DFT results

compound & symmetry & case & experimental value & method & optical dielectric constant \\
\hline
beta-CdP$_{2}$ & P4$_{3}$2$_{1}$2, #96 & geometry: r2SCAN-rVV10 & CdP2 (tetragonal): electronic permittivity = 8.1 (single crystal, in the basal plane, 300 K, infrared reflectivity oscillator fit) & r2SCAN & 8.92 \\